Computed values

According to r²SCAN, V$_{2}$PdAu$_{2}$ in Immm has a bulk modulus of 145 GPa. At the HSE level, Co7Fe2Si3O16 in R3m shows a calculated least direct gap of 2.43 eV.